Calculated properties

When an unsupported 1.13-nm-thick nanosheet with (11-20) faces, made of MoP (space group #187) (slab of 7 atomic layers, ordered F adlayer (5.6 atoms/nm²) on the top surface, 300 K, transport along [0001]) is calculated with PBEsol + non-self-consistent spin-orbit coupling on rescaled r2SCAN geometries (remark: not checked against measurements; functionals differ widely on its moments), the conductance per unit width in the ballistic limit is 8.26 G₀/nm, the Sharvin conductance per unit cross section G_Sh/A is 0.569 ×10¹⁵ S/m², the area-normalized ballistic conductance relative to bulk is 0.751, the conductivity relative to bulk at the same constant relaxation time is 0.390 and the fraction of the adsorbate-free film's ballistic conductance along the same lattice direction is 1.31.
We ran RPBE on substitutional Sb on a Si site at the C54 TiSi2(001)/Ti-terminated TiN(111) coincidence interface (interfacial area of 1.38 nm² per solute, 7:19 surface-cell matching, rotated 4.2°, strains of -3.1% and -3.6% applied to TiN, a the shortest and c the longest lattice axis) (remark: the same calculation in r2SCAN missed its lab check; an idealized interface, with no sites tried inside the TiN; the host has moments that may be an artifact; the interface was relaxed in a higher electronic state; the conductor would break within itself first) and found that its ΔW_sep per solute atom (Rice-Wang), solute on the TiSi2 fracture surface, negative for embrittlement is -1.02 eV.
We ran ωB97M-V//ωB97X-D3(BJ) on the gas-phase metathesis (C5H5)Ru(CO)₂(C₂H₅) + SiH(CH3)3 → (C5H5)Ru(CO)₂H + Si(CH2CH3)(CH3)3 (remark: not checked against measurements; part of the path wasn't followed, so the barrier may be higher) and found that its activation enthalpy at 298 K relative to the separated reactants on the singlet surface is 185.0 kJ mol⁻¹.
We ran HSE06 hybrid DFT on a pair made of a substitutional N atom and a substitutional Mg atom (N_C–Mg_C) in cubic diamond (C) (charge 0, spin 1/2, about Cs symmetry, nucleus: Mg with 1 N at 1.80 Å and 11 C at 1.84 to 2.57 Å, part of the defect, 1.87 Å from the atom with the most spin) (remark: the isotropic part lacks core polarization) and found that its ²⁵Mg isotropic hyperfine coupling constant is 11.8 MHz and its axial component b of the ²⁵Mg hyperfine tensor (A_∥ = A_iso + 2b) is -7.43 MHz.
We ran B3LYP-D4/C-PCM with 12 explicit outer waters on aqueous [Sn(C6H5O7)(OH)3]²⁻ (octahedral, singlet, ligand bound by 1 alcohol O and 2 carboxyl O, protonated at carboxyl O; ligand, in any protonation state: citrate) and found that its mean bond length from Sn to the ligand's alcohol O is 2.087 angstrom, its average Sn–O(carboxyl) bond length is 2.151 angstrom, its average Sn–O(hydroxide) bond length is 2.046 angstrom, its H-bond count with outer waters (solute as donor) is 3 and its number of hydrogen bonds accepted from outer-sphere water molecules is 12.
We ran a mean-field microkinetic model on optB88-vdW//rev-vdW-DF2 (worse than guessing on published processes) on thermal ALD of CuAl on Al/Cu-terminated η2-CuAl(001) (axes b < c < a) from Cu(dmap)2, then Al(CH3CH(CH2)CH3)3 (doses: 10 Pa for 2 s then 100 Pa for 10 s, with 5 s purges, dmap: 1-dimethylamino-2-propoxide) (remark: this model missed its lab check; growth from the precursor alone may be false; the precursor already loosens a ligand as it lands; the model has no sink for the precursor's carbon, so any that stays limits growth; saturation is unsure, as dense layers rebuild the surface; no growth of CuAl; that may be false, as this functional puts deposition too far uphill; the co-reactant alone keeps depositing its own metal) and found that its net GPC (Al, 100 °C) is 0.00 atoms/nm² and its net GPC (Cu, 100 °C) is 0.00 atoms/nm².
We ran DFT-LDA on anatase TiO2 with 1 Sr for Ti and 2 Ta for Ti in 8 formula units (lowest arrangement found, stress-free, space group P1, the ideal anatase cell's axes a ≤ b) (remark: the same calculation in r2SCAN+rVV10 missed its lab check; the cell is polar, so this may be a frozen ferroelectric's response) and found that its proportion of the ionic dielectric response along a arising from the soft phonon is 0.16.
We ran ωB97M-V/C-PCM//B3LYP-D4 on Si-Si oxidation in SiH2(OH)-SiH3 (Si cluster model) by aqueous H2O2 + HCl (stepwise oxidation by 1 molar preassociated etchant with 3 added explicit waters) (remark: this method missed its lab check; the change with temperature is unreliable) and found that its log10 k (Eyring, per bond, k in s⁻¹, 80 °C, 1 M preassociated etchant) is -2.0.
When a surface O atom (bonded to H and 2 La, and to Zr of the adsorbate; level with the adsorbate-free surface's top heavy atom) beside the adsorbed product of the step O-Zr(NMe2)3* + H2O → O-Zr(NMe2)2(OH)* + HNMe2 (earlier: Zr(NMe2)4 binds at O-H and loses NMe2 as HNMe2) on (0001) face of hexagonal-phase La2O3 after hydroxylation, with OH at an areal density of 10.0 nm⁻² (adsorption density 0.83 nm⁻²) is calculated with r2SCAN+rVV10 (remark: one of several forms of this termination; the surface is metastable, as it has a lower form; the product may have lower forms), the O-H bond distance is 0.96 angstrom, the shortest O–La bond length is 2.55 angstrom, the maximum bond distance r_max(O–La) is 2.56 angstrom and the O–Zr(ads) bond length is 2.25 angstrom.
We ran DD-r2SCAN on La on Hf's site next to Mg on Hf's site in HfO2 (space group Pca21) (in its lowest form at each charge) (remark: the pair may not be bound; not checked against measurements) and found that its lowest eigenvalue of the elastic dipole tensor in charge state -3, with the Fermi level at the VBM (positive for lattice expansion) is 14.4 eV, its middle eigenvalue of the elastic dipole tensor, charge state -3, E_F at the valence band maximum (positive for lattice expansion) is 25.7 eV and its P_max(q = -3, E_F = E_VBM), largest eigenvalue of the elastic dipole tensor (positive = expansion) is 32.9 eV.
When a pair made of a vacant As site and Ga on the As site (Va_As–Ga_As) in GaAs (spin-1/2 center with charge 0 and roughly C1 symmetry) is calculated with DD-PBE0 on HSE06 geometries, the sum of As atomic spin populations is 0.37 electrons and the sum of Ga atomic spin populations is 0.62 electrons.
We ran rev-vdW-DF2 on CH3CHCH surface species on a NiAl(100) slab with aluminum termination (remark: this method missed its lab check) and found that its ΔE_form (ref. CH4(g) and H2(g)) is 1.75 eV.
When a pair made of a Zn dopant on an Al site and an O dopant on a N site (Zn_Al–O_N) in AlN (defect charge of 0) is calculated with r2SCAN meta-GGA, the mean Bader charge per atom for 2 Al atoms lying 3.9 Å from the defect center is 2.41 e.
When a ferroelectric o-phase (Pca21) Hf0.5Zr0.5O2 (001) layer between two grounded N-terminated TiN (111) contacts (8 cation planes thick, ordered alloy, rock-salt TiN strained to fit the film, abrupt single-domain model, polarization counted from cubic fluorite, with 1/2 O added for each outermost cation at its top interface, polarized toward the top interface, at the interface that the polarization points toward) is calculated with r2SCAN+rVV10 (remark: not checked against measurements; an electrode reconstructed), the Zr(film)–Ti(electrode) contacts per unit interface area is 5.0 per nm², the minimum d(Zr–Ti) across the interface (film Zr, electrode Ti) is 3.49 angstrom and the mean separation of film Zr and electrode Ti atoms in contact across the interface is 3.57 angstrom.
When a pair made of a La dopant on an Al site and a Ge dopant on an Al site (La_Al–Ge_Al) in alpha-Al2O3 (space group #167) (charge +2, spin 1/2, about C1 symmetry, nucleus: Al with 6 O at 1.78 to 2.24 Å, 2.24 Å from the atom with the most spin) is calculated with HSE06 hybrid DFT, the ²⁷Al quadrupolar coupling constant is -8.29 MHz, the electric field gradient asymmetry parameter is 0.78, the net unpaired spin inside the atomic Voronoi polyhedron is -0.006 electrons, the atomic s spin population ρ_s (PAW sphere) is -0.002 electrons, the p-orbital spin population in the atom's PAW sphere is -0.004 electrons and the d-orbital spin population in the atom's PAW sphere is -0.001 electrons.
We ran DFT (PBEsol) on the band of the Si-O stretch of OH bonded to Si (mixed with the motion of the slab's own bonds; one mode per cell) at the reacting site after the step O-HfCl3* + H2Se → O-HfCl2(SeH)* + HCl (earlier: HfCl4 binds at O-H and loses Cl as HCl) on α-cristobalite SiO2(101) with 4.9 single silanols per nm² (1.6 nm² cell) (remark: such values missed their lab check in r2SCAN+rVV10; the product may have lower forms) and found that its harmonic vibrational frequency is 931 cm-1.
We ran optB88-vdW//rev-vdW-DF2 on BHCl(ads) → BH(ads) + Cl(ads) on the Rh(100) surface (remark: not checked against measurements) and found that its Δ_rE for separately adsorbed species is -1.12 eV.
When S-on-O substitution near the interface between an amorphous HfO2 overlayer and a WS2 monolayer (3.0 Å into the amorphous HfO2 from interface 1, at a site bonded to 3 Hf, Fermi level at the VBM of monolayer WS2, against orthorhombic S8 and O2 molecules) is calculated with HISS (remark: one site in one model; includes a wider rearrangement of the stack; not checked against measurements), the E_form(q = +1) is 4.70 eV.
When Si substituting for Al at the Σ5 (310)[001] symmetric tilt grain boundary in θ-CuAl2 (1.1 solute atoms per nm²) is calculated with RPBE (remark: not checked against measurements; may include another fault beside the boundary), the most-stable-site segregation energy, bulk CuAl2 same-site reference, negative when bound is -0.19 eV.
When S-on-O substitution near the interface between an amorphous HfO2 overlayer and a MoS2 monolayer (a-HfO2 side, 1.4 Å from interface 2, site with 3 Hf nearest neighbors) is calculated with HSE06+D3(BJ) (remark: one site in one model; this method missed its lab check), the one third of the trace of the 33S hyperfine tensor A, atom with the most spin, charge state +5 is 77.1 MHz.
We ran optB88-vdW//rev-vdW-DF2 on the elementary step cyclo[C(CH3)(SiI2)CHCHCHCH]* → cyclo[C(CH3)(SiI)CHCHCHCH]* + I* on ZrSi2(021) with Si termination (lattice setting c < a < b) (remark: the same calculation in rev-vdW-DF2 missed its lab check; the saddle has no imaginary mode on a rigid slab; the barrier may be too low, as DFT didn't follow the whole path) and found that its E_TS − E_IS, with the adsorbed reactant as initial state is 0.21 eV.
We ran G0W0@ωB97X-D3(BJ)//ωB97X-D3(BJ) on gaseous TiF(OH)3 (name: fluorotrihydroxotitanium) (remark: not checked against measurements) and found that its vertical ionization energy from occupied level 7 (counted from the HOMO, degenerate levels as one) is 30.8 eV and its vertical ionization energy from occupied level 8 (counted from the HOMO, degenerate levels as one) is 35.0 eV.
When the reaction Si-CH3 + H2S → Si-SH + CH4 of one molecule with one Si-CH3 bond in porous organosilicate glass (SiCOH) with two methyl groups to three Si (modelled as Si27C18O45H54) (at one 1.84 Å bond picked as typical, with the attacked Si bonded to 3 O and 1 C, and the leaving C to 3 H and 1 Si at angles of 110°, 111° and 111° to the bond) is calculated with PBE0-D3(BJ) on r2SCAN+rVV10 geometries (remark: the glass is a bond-switching model), the theoretical HOMO–LUMO gap at Γ of the initial molecule-free cell is 7.77 eV, the theoretical HOMO–LUMO gap of the reactant-complex cell at Γ is 6.63 eV, the theoretical Γ-point band gap of the cell at the transition state is 5.68 eV and the theoretical E_g (supercell, Γ, product state) is 6.58 eV.
We ran PW6B95-D3(BJ)//ωB97X-D3(BJ) on the gas-phase reaction Ga(OH)2F + H2O → Ga(OH)3 + HF and found that its ΔH of reaction at 298 K is 27.3 kJ mol⁻¹.
We ran LAK on r2SCAN geometries on an O atom (bonded to 3 Ga and 1 Zn; 2.43 Å from the defect) at an O vacancy (charge +2; the missing O was bonded to 3 Ga; nearest metals Ga at 2.6 Å, Ga at 2.7 Å, Ga at 2.8 Å, Ga at 3.0 Å and Ga at 3.4 Å) in amorphous Ga-Zn oxide (Ga:Zn = 5:1) (remark: such values missed their lab check; a learned potential made the glass; the sign means little, as η is near 1) and found that its ¹⁷O quadrupole coupling constant (C_Q) is 4.58 MHz.
When surface decomposition of PF2* to PF* + F* on the Si termination of Mo5Si3(110) is calculated with harmonic transition-state theory on rev-vdW-DF2 (remark: this method missed its lab check on barriers), the log10 of the forward rate coefficient in s⁻¹ at 200 °C is 4.2, the log10 of the forward rate coefficient in s⁻¹ at 300 °C is 5.7, the log10 of the forward rate coefficient in s⁻¹ at 400 °C is 6.7 and the log10 of the backward rate constant in site⁻¹ s⁻¹ at 300 °C and unit coverages is 4.6.
We ran rev-vdW-DF2 on the band of the bend of CH bonded to two C and Ru (the 3rd highest in wavenumber of 7 such; 2 modes per cell) at the reacting site after the step RuCp2 → Ru(C5H5)* + C5H5* on bare Ru(0001) (1.0 nm² cell) (remark: not checked against measurements; the product may have lower forms) and found that its IR intensity per cell from the dynamic dipole normal to the surface is 0.0 km/mol.
When a pair made of a Si dopant on a Ga site and a Fe dopant on a Ga site (Si_Ga–Fe_Ga) in GaN (charge +1, spin 5/2, about C1 symmetry, nucleus: Ga with 4 N at 1.95 Å, 3.2 Å from the atom with the most spin) is calculated with DD-PBE0 on HSE06 geometries (remark: the isotropic part lacks core polarization), the isotropic hf interaction constant a of ⁶⁹Ga is 7.38 MHz and the Ga-69 dipolar hyperfine constant A_dip (A∥ = A_iso + 2A_dip) is 1.10 MHz.
When a pair made of a monovacancy and a substitutional Al atom (Va_Ge–Al_Ge) in Ge (charge-state-specific ground-state geometry) is calculated with HSE06 hybrid DFT, the lowest eigenvalue of the elastic dipole tensor in charge state -2, with the Fermi level at the VBM (positive for lattice expansion) is -24.7 eV, the middle eigenvalue of the elastic dipole tensor, charge state -2, E_F at the valence band maximum (positive for lattice expansion) is -8.6 eV and the P_max(q = -2, E_F = E_VBM), largest eigenvalue of the elastic dipole tensor (positive = expansion) is -3.3 eV.
When the polar Pca2₁ phase of Hf0.5Zr0.5O2 with 3.12 cat.% Zn and compensating vacancies on 1.56% of O sites (uniform switching with polar-spacer interchange, (111) film, ε_biax = 0%, one quasirandom Zr16Hf15ZnO63 cell) is calculated with r2SCAN meta-GGA (remark: not checked against measurements), the polarization reversal barrier is 53.5 meV per formula unit, the total energy change on polarization reversal with the dopant configuration frozen is 17.1 meV per formula unit and the P_s = ΔP/2 along the c axis is 48.0 μC cm⁻².
We ran r2SCAN+rVV10 on a short-circuited Pt(111)/wurtzite Al0.67Sc0.33N(0001)/Pt(111) capacitor (thickness 8 cation planes, zigzag-ordered alloy, fcc Pt electrode strained to the film, abrupt single-domain model, top-interface electrode layer adjacent to the film made entirely of Nb, polarization oriented toward the top interface) (remark: the same calculation in HSE06 missed its lab check; an electrode reconstructed) and found that its electron injection barrier at the electrode from which the polarization points away is 1.84 eV, its E_C − E_F at the interface that the polarisation points towards is 1.68 eV, its hole SBH at the interface on the tail side of the polarization vector is 1.42 eV and its φ_Bp at the interface where P points from the film into the electrode is 1.58 eV.
We ran HSE06 on r2SCAN geometries on a Ga atom (bonded to 5 O; 2.96 Å from the defect) at interstitial H (charge +1; as a hydroxyl; nearest metals In at 2.4 Å, Zn at 2.6 Å, In at 2.6 Å, In at 2.9 Å and Ga at 3.0 Å) in In-Ga-Zn oxide (amorphous, 3:1:1 metal atomic ratio) (remark: such values missed their lab check; a learned potential made the glass) and found that its C_Q (e²qQ/h) of ⁷¹Ga is -13.7 MHz.